Compound & Symmetry & Case & Functional & Remark & Result \\
\hline
In$_2$AlAs$_2$Sb & P3m1, #156 & neutral point defect V$_\text{In}$ (next to 4 As), 24-atom cell & DFT (PBEsol) & - & average displacement of first-nearest-neighbor atoms away from the defect site -0.334 Å; greatest distance moved by any host atom 0.378 Å \\
PbSb$_2$O$_3$S$_3$ & Cm, #8 & - & MACE-MPA-0 (machine-learned potential) & - & cell volume per atom 20 Å³ per atom \\
GaAl3N4 & Pm & neutral N interstitial, 32-atom cell, from the pure elements & PET-OMat-S (machine-learned potential) & - & E$_f$ 4.2 eV \\
SnGeO$_4$ & Pnc2, #30 & - & rev-vdW-DF2 & - & mixing enthalpy with respect to Pbcn SnO$_2$ and Pbcn GeO$_2$ 35.58 meV per atom \\
K$_4$Zn$_3$CdO$_6$ & P1, #1 & - & MACE-MPA-0 (machine-learned potential) & - & transverse acoustic velocity v$_T$ in polycrystalline form 2.460 km/s; θ$_D$ from elastic constants 321.4 K \\
HfTaC$_2$ & R$\bar{3}$m, #166 & - & DFT (PBEsol) & - & density of states within about 0.4 eV of the Fermi energy 0.268 states/eV per atom \\
Al$_2$SeS & R3m, #160 & two-dimensional (2D) nanosheet, 3 layers & optB88-vdW & - & calculated E$_g$ 1.6 eV \\
Pd$_3$PtTe$_4$ & P$\bar{3}$m1, #164 & - & DFT (PBEsol) & - & density of states within about 0.2 eV of the Fermi energy 0.499 states/eV per atom \\
NbWSe4 & P-6m2 & - & DFT-LDA & - & density of states within about 0.4 eV of the Fermi energy 0.409 states/eV per atom \\
W3Se5S & - & Br substituting for Se (site 2 of 3) in a sheet, 1 in 20 & DFT (PBEsol) & doubtful & substitution energy E$_{sub}$ 1.5 eV \\
MnFeP$_2$Te$_6$ & R3, #146 & two-dimensional (2D) nanosheet, 1 layer & r2SCAN+rVV10 & doubtful & calculated E$_g$ 0.0 eV \\
CaAl$_2$Si$_2$ & - & slab cut parallel to the (11$\bar{2}$0) plane, about 8 Å thick, with Y for the outermost Ca & hybrid DFT (HSE06) & doubtful: this k-mesh is coarse for a metal & E$_{vac}$ − E$_F$ 3.8 eV \\